Computed values

BaAg₂TiS₄(010) surface (I222, #23), t_film = 10.5 Å by HSE06 hybrid DFT => calculated band gap E_g 1.75 eV
3R-WS₂, isolated sheet, 1 monolayer by revTPSS => calculated direct gap E_g,dir 1.850 eV [measured: bulk WS2 (3R, R3m): smallest direct gap 2.06 eV (77 K, A exciton transition energy, exciton binding not added)]